Calculated properties

[GGA-PBEsol] Ta2N (space group P-3m1), randomly placed C atoms on N sites, 3.0 per 100 lattice sites, or 9% of the N sites: root mean square deviation (RMSD) of atomic positions from the lattice sites = 0.01 angstrom, largest principal strain against the perfect crystal at equal volume (in any cell, uncertain by up to 2 points) = 0.2 %